According to r²SCAN, Laves phase U2Fe3Ge (P63/mmc) has a shear elastic modulus of 27 GPa and an elastic modulus (E) of 75 GPa.
According to HSE06 with spin-orbit coupling where it matters, at 300 K, HgGa$_4$Sb$_4$Te (R3m, no. 160) has a density of states effective mass of holes calculated with the HSE06 hybrid functional of 0.22 m0.
According to r²SCAN, the (001) face of Y$_5$Te$_7$ (yttrium telluride) (C2/m, no. 12) has a r²SCAN adsorption energy E$_{ads}$ of molecularly adsorbed CH$_4$ of -0.26 eV.
At the the study of adsorption in HSE06 (starting from r²SCAN's structures) level, the (111) face of CaTm$_2$Se$_4$ (calcium thulium selenide) (P2/m, no. 10) shows an E$_{ads}$(O) from HSE06 of 1.16 eV, an E$_{ads}$(S) from HSE06 of -0.12 eV and a ΔΔE_ads(O − S) from HSE06 hybrid DFT of 1.28 eV.
According to r²SCAN+rVV10, AgHgSbSe$_2$ (P2$_1$/m, no. 11) has a crystallographic density D$_x$ of 6.87 g/cm^3, an energy above the convex hull of competing phases of 128 meV atom⁻¹ and an atomization energy per atom of 2.49 eV atom⁻¹.
At the r²SCAN+rVV10 level, Hf4ZnGa10Al (P4mm) shows a V/N of 16.4 A^3/atom.
At the r²SCAN level, La2Ru2Sn (C2/c) shows a V/N of 23.8 A^3/atom.
At the r²SCAN level, Sc$_4$Zn$_3$Al intermetallic (R$\bar{3}$m, no. 166) shows a total magnetic moment per atom of 0.00 μB per atom.
At the r²SCAN+U level, CrSn(PO$_4$)$_2$ (P2$_1$/m, no. 11) shows a total magnetic moment per atom of 0.00 μB per atom.
According to r²SCAN, LaCu$_3$ intermetallic (Pnma, no. 62) has a crystallographic density D$_x$ of 7.80 g/cm^3, an energy above the convex hull of competing phases of 22 meV atom⁻¹, an atomization energy per atom of 4.05 eV atom⁻¹ and a D(E$_F$) of 0.46 per eV per atom.
At the r²SCAN+rVV10, without spin-orbit coupling, over all directions level, CsLaCdS$_3$ (cesium lanthanum cadmium sulfide) (Cmcm, no. 63) shows a CBM effective mass of 0.38 m0.
At the r²SCAN level, the (331) face of Sr (Fm$\bar{3}$m, no. 225) shows a workfunction of 2.59 eV. Measurements on Sr (Fm-3m) find a work function of 2.7 eV (approximate value, photoelectric).